Calculations on the Zn vacancy at the threading mixed (a+c) dislocation in ZnO (zinc oxide) in P6₃mc (Burgers vector 1/3⟨11-23⟩, line along [0001], glide plane (1-100), lowest core structure found, one defect per 10.4 Å of line) with DFT-r2SCAN yield a distance of its best site from the core's centre (charge 0) of 3.4 Å and an excess Voronoi volume of its best site in the clean core (charge 0) of 5.8 %.
Calculations on Pt on W's site at the 1/2⟨111⟩ edge dislocation in W in Im-3m (Burgers vector 1/2⟨111⟩, line along ⟨112⟩, glide plane (110), one defect per 7.7 Å of line) with DFT-PBEsol yield a distance of its best site from the core's centre of 0.7 Å.